Calculated properties

[DFT (LDA)] Ti5Zn3 [Cmmm] (remark: doubtful: it includes the strain energy of another functional's geometry): E_f = -0.13 eV per atom